DFT results

crystal & system & functional & result \\
\hline
TS1 for Si–Ge bond cleavage in SiH(GeH3)(OH)-GeH3 (SiGe cluster model) by aqueous HF2⁻ & 3 further explicit waters, etchant at 1 mol/L, associative path; at this point: Si-F forms & ωB97M-V/SMD//B3LYP-D4 & Wiberg bond order between the central Si and the leaving Ge 0.91; q_IAO(central Si) 0.90 e; IAO charge on the leaving Ge 0.15 e; Wiberg bond index (WBI) for the incipient Si–F bond 0.21 \\
the first intermediate in the aqueous cleavage of the Si-Ge bond of Si(GeH3)3-GeH3 (a cluster model of SiGe) by F⁻ & 3 further explicit waters, etchant at 1 mol/L, associative path; at this point: adduct & ωB97M-V/SMD//B3LYP-D4 & Wiberg bond order between the central Si and the leaving Ge 0.95; q_IAO(central Si) 0.38 e; IAO charge on the leaving Ge 0.21 e; Si–F Wiberg index for the newly created bond 0.29 \\
first transition state (TS1) along the pathway by which HF breaks the Si–Ge bond of SiH2(OH)-Ge(GeH3)3 (a cluster representing SiGe) in water & 3 further explicit waters, etchant at 1 mol/L, associative path; at this point: Si-F forms and 2 H transfers & ωB97M-V/SMD//B3LYP-D4 & Wiberg bond order between the central Si and the leaving Ge 0.89; q_IAO(central Si) 0.97 e; IAO charge on the leaving Ge -0.19 e; Wiberg bond index (WBI) for the incipient Si–F bond 0.32 \\
second intermediate in the aqueous oxidation of the Si-Ge bond of Si(OH)3-GeH3 (a cluster model of SiGe) by peracetic acid & 3 further explicit waters, etchant at 1 mol/L, multistep oxidation; at this point: adduct & ωB97M-V/SMD//B3LYP-D4 & Wiberg bond order between the central Si and the leaving Ge 0.84; q_IAO(central Si) 1.53 e; IAO charge on the leaving Ge 0.14 e \\